First-principles data

[MACE-MPA-0 (machine-learned potential)] tetragonal BaSrCa₂P₂O (space group No. 107): enthalpy of formation = -1.71 eV/atom
[WC] monoclinic TaMoW₂ (space group No. 10) (remark: doubtful: it includes the strain energy of another functional's geometry): enthalpy of formation = -0.08 eV/atom
[optB86b-vdW] orthorhombic In₂GaAl₂As₅ (space group No. 44) (remark: doubtful: it includes the strain energy of another functional's geometry): enthalpy of formation = -0.31 eV/atom
[PET-MAD-S 1.6 (machine-learned potential)] monoclinic Cs₂CaCd₂Te₄ (space group No. 12): enthalpy of formation = -1.20 eV/atom
[DFT-r2SCAN] orthorhombic Hf₃VCN₃ (space group No. 47) (remark: doubtful): enthalpy of formation = -1.66 eV/atom
[DFT-r2SCAN] tetragonal AlGa₂Ge (space group No. 123): enthalpy of formation = 0.22 eV/atom
[r²SCAN+D3(BJ)] YInBr6 (space group C2): enthalpy of formation = -1.79 eV/atom
[PET-OMat-S (machine-learned potential)] Ba3CaBiTe2Br (space group Immm): enthalpy of formation = -1.57 eV/atom
[DFT-PBEsol] rhombohedral Cd₅SSe₂Te₂ (space group No. 160): enthalpy of formation = -0.38 eV/atom
[DFT-HSE06] orthorhombic PtRh₂Cd (space group No. 65): enthalpy of formation = -0.09 eV/atom
[r²SCAN+D3(BJ)] monoclinic Hf₂ZrS₅Se (space group No. 8): enthalpy of formation = -1.83 eV/atom
[r²SCAN+SOC] tetragonal In₂SeBr₄ (space group No. 139): enthalpy of formation = -0.55 eV/atom
[DFT-PBEsol] orthorhombic TiCuGaAl (space group No. 47): enthalpy of formation = -0.42 eV/atom
[DFT-PBEsol] ScV3N4 (space group Cmmm): enthalpy of formation = -1.38 eV/atom
[AM05] Al3PBi2 (space group P3m1): enthalpy of formation = 0.03 eV/atom
[optB88-vdW] orthorhombic PtPbSeTe (space group No. 31): enthalpy of formation = -0.24 eV/atom
[DFT-r2SCAN] orthorhombic LiInS (space group No. 63): enthalpy of formation = -0.97 eV/atom
[r²SCAN+rVV10] trigonal AlSnTe₃ (space group No. 162): enthalpy of formation = -0.28 eV/atom
[DFT-PBEsol] cubic lithium hexafluoroniobate (space group No. 225): enthalpy of formation = -3.17 eV/atom
[r²SCAN+rVV10] monoclinic Sn₅SiP₆ (space group No. 8): enthalpy of formation = 0.01 eV/atom
[DFT-r2SCAN] tetragonal Ir₂PdGa₃ (space group No. 123): enthalpy of formation = -0.49 eV/atom
[DFT-HSE06] cubic ordered Hf₀.₅Zr₀.₅W₂ (space group No. 216): enthalpy of formation = -0.15 eV/atom
[LAK] trigonal Zr₂RuN₃ (space group No. 164) (remark: doubtful: it includes the strain energy of another functional's geometry): enthalpy of formation = -1.15 eV/atom
[vdW-DF-cx] LuRhPtAu (space group Pmmm) (remark: doubtful: it includes the strain energy of another functional's geometry): enthalpy of formation = -0.81 eV/atom
[DFT-PBEsol] Ga3BN2P2 (space group P-4m2): enthalpy of formation = -0.34 eV/atom
[DFT-r2SCAN] tetragonal ordered Ge₀.₂Si₀.₈C (space group No. 82): enthalpy of formation = -0.23 eV/atom
[SCAN] hexagonal SrIr₃Ga₂ (space group No. 191): enthalpy of formation = -0.53 eV/atom
[PET-MAD-S 1.6+D3(BJ) (machine-learned potential)] tetragonal Li₂AlF₅ (space group No. 123): enthalpy of formation = -3.27 eV/atom
[DFT (LDA)] monoclinic Sn₂ZnO₂Cl₂ (space group No. 12) (remark: doubtful: it includes the strain energy of another functional's geometry): enthalpy of formation = -1.49 eV/atom
[PET-OMAD-S+D3(BJ) (machine-learned potential)] tetragonal In₂GaAl₃P₆ (space group No. 115): enthalpy of formation = -0.36 eV/atom
[DFT-HSE06] trigonal NbV₃CN₃ (space group No. 156): enthalpy of formation = -0.96 eV/atom
[DFT (LDA)] orthorhombic Ti₃Ir₂ZnGa₂Al (space group No. 38) (remark: doubtful: it includes the strain energy of another functional's geometry): enthalpy of formation = -0.64 eV/atom